Simulation summary

[rev-vdW-DF2] the reaction Ti(CH3)Cl3* → Ti(CH3)Cl2* + Cl* on Si-terminated C54-TiSi2(111) precovered with 3.7 N(CH3)2 per nm², 1.36 nm² cell (remark: the barrier may be far too high, as the path may not begin at the reactant's lowest pose; the saddle has no imaginary mode on a rigid slab; the surface itself rearranges; the layer rearranges into a higher form than its reference, and a lower one may exist): length of the breaking Ti-Cl bond in the transition state = 3.49 Å, q_ads(TS), net Bader charge = -0.73 e, zero-point energy contribution to the forward activation barrier = 0.02 eV